DFT results

CoAu8 in I4/mmm, no. 139
functional: r2SCAN-L
remark: not the ground state; doubtful: it includes the strain energy of another functional's geometry
formation enthalpy: 0.1 eV/atom

HfZr3Co4Ni4In4 in P-43m, no. 215
functional: r2SCAN+rVV10
remark: doubtful: it includes the strain energy of another functional's geometry
formation enthalpy: -0.4 eV/atom